Calculated properties

Crystal, Symmetry, Theory, Result
rhombohedral Zn2Au4CuSc, R-3m, r2SCAN, CIELAB lightness 81; CIELAB a* 5; b* (CIELAB color) 4; C* 6
orthorhombic Ta3CAs, Cmcm, r2SCAN, width of the energy range where the principal components of Re ε differ in sign 0.00 eV; avg. Im ε_inter for λ from 800 to 2500 nm 42
monoclinic VAlCa2O5, Cm, r2SCAN+U, electron effective mass along a direction 3° from [001] 2.3 m₀; electron eff. mass (3° off the (100) normal) 2.7 m₀
tetragonal SnPt4Sr2Sb3, P-4m2, r2SCAN, real relative permittivity (n² − k²) at 633 nm -4.0; ε2 at 633 nm 14